First-principles data

Calculations on a nickel-for-carbon substitution (Ni_C) in 4H-carborundum (4H, C k site, +2 charge state, off-center Ni, resembling a vacancy–interstitial pair) with r2SCAN meta-GGA yield a Ni off-centering distance d_off of 1.32 Å.
With harmonic transition-state theory on optB88-vdW//rev-vdW-DF2, we obtain for the reaction Mo(CH2CHCH2)Cp(CO)2* → Mo(CH2CHCH2)Cp(CO)* + CO* on Mo(110) (remark: the same calculation in rev-vdW-DF2 missed its lab check on barriers; it probably has a faster way to split) a log₁₀ of the forward rate constant kf (s⁻¹) at 200 °C of 9.2, a log₁₀ of the forward rate constant kf (s⁻¹) at 300 °C of 9.9, a log₁₀ of the forward rate constant kf (s⁻¹) at 400 °C of 10.4, a log10(k_rev/s⁻¹) at 300 °C, per site at unit coverages of 7.7 and a log₁₀ of the surface reaction probability per collision from the gas phase at 300 °C of 0.0.
Calculations on the dissociation of gaseous C2H3Cl into CHCl and CH2 (parent molecule: chloroethylene) with PBE0-D3(BJ)//ωB97X-D3(BJ) (remark: not checked against measurements; a ground state's spin is unsure) yield a D_0 of 7.08 eV.
With rev-vdW-DF2//r2SCAN+rVV10, we obtain for the reaction Ti(NMe2)4 → C8H23N4Ti* + H* (by C-H scission; Ti(NMe2)4 = tetrakis(dimethylamido)titanium) at a full inhibitor layer of butanethiol (bound by BuSH → C4H9S* + ½ H2; 5.7 per nm²), less one molecule per cell, on clean Ru(0001) surface (cell footprint 1.57 nm²) (remark: not checked against measurements; a product has no bond to the surface, and might desorb) a reaction energy to the adsorbed products, relative to the separated reactants of 0.53 eV.
With r2SCAN+rVV10, we obtain for a full inhibitor layer of aniline (bound by aniline + OH* → C6H6N* + H2O) on amorphous HfO2 with 6.7 OH/nm² (4.2 molecules per nm² in a 1.19 nm² surface cell) (remark: this method missed its lab check on layers' densities and losses; one patch of a glass that a learned potential made; the full layer is unfavourable at 200 °C and 100 Pa) a mean reaction energy per molecule of 0.38 eV and a reaction energy for reinstating the most weakly bound molecule in the layer of 0.74 eV.
With r2SCAN meta-GGA, we obtain for Mg segregant at the O-terminated Rh(111)/SiO2(0001) coincidence interface (SiO2 as α-quartz) (most favourable interstitial site, a single solute atom per 0.81 nm², 13:4 in-plane cell ratio, misoriented by 13.9°, SiO2 strained -1.5%/-1.5%) (remark: not checked against measurements; an idealized interface, with no sites tried inside the SiO2; an atom of the other material was displaced) an E_seg vs. substitutional solute in bulk Rh (E_seg < 0: segregation favored) of -2.94 eV.
Calculations on a (111) slab of titanium disilicide (TiSi2) in Fddd (outer planes as cut: Ti/Ti/Si/Si at depths of 0.0/0.9/1.3/2.2 Å, axes: 4.8 × 8.3 × 8.5 Å) with rev-vdW-DF2 (remark: not checked against measurements) yield a surface energy per unit area (at mid-range chemical potentials) of 3.50 J m⁻², a surface energy per unit area (Si-poor limit) of 3.44 J m⁻² and a surface energy per unit area (Si-rich limit) of 3.56 J m⁻².
Calculations on the 14 O atoms (those within 4 Å of the defect) at an O vacancy (charge 0; the missing O was bonded to 1 In, 1 Ga and 1 Zn; nearest metals Ga at 1.5 Å, In at 1.9 Å, Zn at 3.0 Å, Zn at 3.4 Å and Zn at 3.7 Å) in low-density amorphous InGaZnO4 (5.24 g/cm³) with r2SCAN meta-GGA (remark: not checked against measurements; a learned potential made the glass) yield a mean initial-state O 1s core-level shift (CLS) in binding energy vs. the same atoms without the defect of 0.05 eV.
Calculations on dicobalt hexacarbonyl tert-butylacetylene adsorbed on bare monoclinic ZrO2(-111) (coverage 0.75 per nm², intact) with r2SCAN+rVV10 (remark: at best metastable, as a reacted form is lower in r2SCAN+rVV10) yield a Bader charge on the adsorbate (net, positive for electron loss) of -0.22 e and an E_vac(after adsorption) − E_vac(before adsorption) of 0.07 eV.
With r2SCAN+rVV10, we obtain for zinc and tantalum co-doped GaN, rocksalt phase, at 8.33% and 4.17% of the cation sites, respectively (unstressed, disorder represented by a single Ga42Zn4Ta2N48 quasirandom cell) an effective coordination number of nitrogen of 5.9 and an average first-shell bond length of N of 2.111 Å.
With transition-state theory on optB88-vdW//r2SCAN+rVV10, we obtain for the reaction [C5H7O2]* + AlMe2(OiPr) → Me* + [C5H7O2]AlMe(OiPr)* (AlMe2(OiPr) = isopropoxodimethylaluminium) at a full inhibitor layer of acetylacetone (enol) (bound by Hacac + OH* → C5H7O2* + H2O; 3.6 per nm²), less one molecule per cell, on amorphous Al2O3 with 7.2 OH/nm² (lateral cell area 1.11 nm², under 10 Pa of gas) (remark: not checked against measurements; a higher saddle may lie on the way; one patch of a glass that a learned potential made; the slab has a lower form; with estimated vibrations) a lg(k/s⁻¹) for the reaction starting from the adsorbed state, 250 °C of 0.4.
With HSE06+D3(BJ), we obtain for a Se vacancy near the interface of amorphous HfO2 on monolayer WSe2 (1.6 Å into the monolayer WSe2 from interface 1, at a site bonded to 3 W) (remark: one site in one model) a total spin magnetization in charge state -2 of 0.00 μ_B and a shortest W-W distance across the vacancy in charge state -2 of 2.86 Å.
Calculations on a periodic (111) heterostructure of alternating SrTiO3 and SrHfO3 perovskite layers (2 and 2 cation planes in turn, stress-free, space group Pc, pseudocubic axes a ≤ b ≤ c) with r2SCAN+rVV10 (remark: not checked against measurements; omits the quantum motion that keeps real SrTiO3 non-polar) yield an average polar displacement of Ti along a of 0.017 Å, an average polar shift of Ti in the b direction of 0.006 Å, an average Ti polar off-centering along c of 0.006 Å and a point-charge polarization with formal ionic charges of 0.5 μC cm⁻².
With DFT-LDA, we obtain for a 4-layer stack of H-MoTe2 in AbA CaC AcA CaC stacking (stacking notation starts at the bottom, capitals mark anions) (remark: not checked against measurements; the LDA lacks long-range dispersion) an Eb per interface of 14.90 meV/Å^2.
With optB88-vdW//rev-vdW-DF2, we obtain for Ti(CH2)(CH3)Cp2 adsorbed on Si-terminated TiSi(210) (axes b < c < a) (remark: the same calculation in rev-vdW-DF2 missed its lab check) a formation energy referenced to solid Ti and gas-phase CH4 and H2 of 10.00 eV.
With r2SCAN+rVV10, we obtain for Ca/Ti co-substituted wurtzite AlN with cation-site fractions of 4.17% Ca and 4.17% Ti (fully relaxed, single Al44Ca2Ti2N48 SQS, single domain) a clamped-ion contribution to the piezoelectric constant e33 of -0.47 C m⁻², an e33 − e33^(0), with e33^(0) the clamped-ion term of 2.09 C m⁻² and an elastic constant C33 without internal-strain relaxation of 443 GPa.
With B2GP-PLYP-D3(BJ)//ωB97X-D3(BJ), we obtain for the AlBr2(C2H4)⁺ + Br + 2e⁻ channel in electron ionization of gaseous AlBr3(C2H4) (remark: not checked against measurements) a thermochemical reaction threshold ΔE(0 K) of 10.69 eV.
Calculations on HfCo2Si2 in I4/mmm (DFT-r2SCAN optimised crystal structure) with r2SCAN + Boltzmann transport with a constant mean free path (remark: this method missed its lab check; the bands' parts of the mean Hall coefficient nearly cancel, so unequal scattering could change even its sign) yield a nH(295 K) from the magnitude of the mean Hall coefficient of 26.8 ×10²² cm⁻³ and a Hall mobility per nm of mean free path at 295 K of 0.183 cm²/Vs.
Calculations on CCHCHCCCHCC adsorbed on Ir(211) with rev-vdW-DF2 yield a Bader charge on the adsorbate (net) of -1.04 e, a Δφ on adsorption at 1.09 nm² per adsorbate of -0.73 eV and a maximum harmonic vibrational wavenumber of the adsorbate of 3087 cm^-1.
With r2SCAN+rVV10, we obtain for MgO in the B1 (NaCl) phase (stress-free, space group Fm-3m) (remark: not checked against measurements) a shortest pseudocubic lattice constant of 4.187 Å, a middle pseudocubic lattice constant of 4.187 Å, a longest pseudocubic lattice constant of 4.187 Å, a V/f.u. of 18.35 Å^3 and a maximum deviation of the atoms from their ideal crystallographic positions of 0.00 Å.
Calculations on one Sn atom on free-standing monolayer 1H-MoS2 with a 21.8° tilt boundary of pentagons and heptagons, with S-S bonds with rev-vdW-DF2 on r2SCAN+rVV10 geometries (remark: the same calculation in r2SCAN+rVV10 missed its lab check; the top is a crossing of two electronic states) yield an energy at the penetration transition state, referenced to the free atom of -0.68 eV and an energy at the through-sheet saddle point with respect to an adatom on the defect-free sheet of 0.52 eV.
With rev-vdW-DF2, we obtain for Al(OMe)3 adsorbed on bare Cu(111) (adsorbed as the whole molecule, 1.14 per square nanometre) a min. d(Al–Cu), adsorbate Al to surface Cu of 2.48 Å.
Calculations on a nitrogen interstitial (N_i) in rutile magnesium difluoride with HSE06 hybrid DFT (remark: the guest may have taken a host atom's site; this charge state isn't settled) yield a minimum N–Mg interatomic distance in charge state -2 of 1.95 Å.
With rev-vdW-DF2, we obtain for the reaction CH3O* → HCHO* + H* on Ni(111) a d(C–H) at the transition state for the bond being cleaved of 1.52 Å, an abs(ν_imag) at the TS, rigid slab of 913 cm^-1, a net Bader charge of the adsorbate at the transition state of -0.51 e and a zero-point vibrational energy correction to the forward reaction barrier of -0.18 eV.
Calculations on gaseous TeBr3 (name: tellurium tribromide) with binary-encounter-Bethe (BEB) theory on Hartree-Fock orbitals with an ωB97M-V threshold (remark: not checked against measurements) yield a total EI cross section (10 eV) of 0.143 Å², a total EI cross section (12 eV) of 0.899 Å², a total EI cross section (15 eV) of 3.56 Å², a total EI cross section (20 eV) of 7.93 Å², a total EI cross section (30 eV) of 12.9 Å² and a total EI cross section (50 eV) of 16.1 Å².
Calculations on Ta2CrB2 in P4/mbm (DFT-r2SCAN optimised crystal structure) with r2SCAN + Boltzmann transport with a constant mean free path (remark: this method missed its lab check; a component's sign depends on the scattering that is assumed; the bands' parts of the mean Hall coefficient nearly cancel, so unequal scattering could change even its sign) yield an ordinary RH (B ∥ a, B → 0, 295 K) of 0.896 ×10⁻¹⁰ m³/C, a weak-field ordinary Hall constant at 295 K for a c-axis field (positive if hole-like) of -11.1 ×10⁻¹⁰ m³/C and an orientation-averaged normal Hall coefficient at 295 K (low field, negative for n-type conduction) of -3.09 ×10⁻¹⁰ m³/C.
With r2SCAN meta-GGA, we obtain for monoclinic (P21/c) Hf0.5Zr0.5O2 (clamped to the polar phase's (101) plane at +3% biaxial strain, in its own lowest orientation, one quasi-random Hf16Zr16O64 cell) (remark: not checked against measurements) a tr(ε^S)/3 (static, relative) of 19.0, a static permittivity normal to the film (at fixed strain, with its long axis at about 45° to the film's normal, its twofold axis in the film's plane and the normal within its obtuse angle) of 20.5, an orientationally averaged ε∞ of 4.82, a minimum principal value of the static relative permittivity tensor at fixed strain of 15.8, an intermediate principal static dielectric constant (strain-clamped) of 19.7 and a largest principal static dielectric constant at fixed strain of 21.6.
With LC-ωPBE-D3(BJ)/SMD//B3LYP-D4, we obtain for H3PO4-mediated Si–O cleavage in the Si(OH)3-OAs(OH)2 model of arsenic-doped oxide in aqueous solution (3 extra explicit H2O, [etchant] = 1 M, associative pathway) (remark: this method missed its lab check) a reactant-complex free energy at 25 °C, referenced to the free reactants of 14.9 kJ mol⁻¹, a G(TS1) − G(separated reactants) for Si–O formation at 25 °C of 60.8 kJ mol⁻¹, a G_rel of the 1st intermediate (adduct, T = 25 °C, referenced to separated reactants) of 50.6 kJ mol⁻¹, a Gibbs free energy change from the separated reactants to the second intermediate, an adduct, at 25 °C of 56.8 kJ mol⁻¹, a Gibbs energy ΔG of the Si–O bond-breaking transition state TS3 at 25 °C referenced to infinitely separated reactants of 63.2 kJ mol⁻¹ and a G(product complex) − G(separated reactants) at 25 °C of 10.5 kJ mol⁻¹.
Calculations on the reaction O-H* + SiMe3(NHSiMe3) → O-SiMe3* + SiMe3(NH2) (first ligand exchange) on amorphous SiO2 with 4.1 OH/nm² (cell cross-section 1.45 nm² parallel to the surface) with ωB97M-V//r2SCAN+rVV10 with a CCSD(T) cluster correction (remark: r2SCAN+rVV10 missed its lab check on barriers; one patch of a glass that a learned potential made) yield an Ea (relative to an intermediate) of 0.53 eV, an apparent activation energy (TS relative to the separated reactants) of -0.54 eV, a reverse barrier from the adsorbed products of 0.95 eV and an overall energy barrier including desorption (largest rise from any state to a later one) of 0.69 eV.
With scalar-relativistic MP2, we obtain for a free pair of neutral palladium and hafnium atoms (CM-frame energies, classical scattering off the repulsive wall of the lowest electronic state found) (remark: not checked against measurements; less sure, as one determinant describes the pair poorly; far from CCSD(T), as second order isn't enough) a momentum-transfer cross section at 100 eV of 4.77 Å², a momentum-transfer cross section at 300 eV of 3.21 Å², a momentum-transfer cross section at 1000 eV of 1.92 Å² and a momentum-transfer cross section at 3000 eV of 1.09 Å².
Calculations on the reaction In* + 3 F* + Si(CH3)3(OCH3)(g) → In vacancy + InF2(OCH3)(g) + SiF(CH3)3(g) at a top In atom (originally bonded to 6 F) on (01-12) surface of InF3 (simulation cell with a 1.17 nm² cross-section parallel to the surface) with HSE06-D3(BJ)//r2SCAN+rVV10 (remark: r2SCAN+rVV10 missed its lab check on which materials etch) yield an overall reaction energy, normalised to the number of atoms removed of 4.63 eV.
With harmonic transition-state theory on optB88-vdW//rev-vdW-DF2, we obtain for the reaction Co(tmeda)(C2H5)Cl* → Co(tmeda)Cl* + C2H5* on Al/Co-terminated CoAl(110) (tmeda: tetramethylethylenediamine) (remark: the same calculation in rev-vdW-DF2 missed its lab check on barriers; the program warned about an electronic state; a lower path, on which other bonds change too, may exist; no saddle, as the path falls straight to the products) a log₁₀ of the forward rate constant kf (s⁻¹) at 200 °C of 10.5, a log₁₀ of the forward rate constant kf (s⁻¹) at 300 °C of 11.0 and a log₁₀ of the forward rate constant kf (s⁻¹) at 400 °C of 11.4.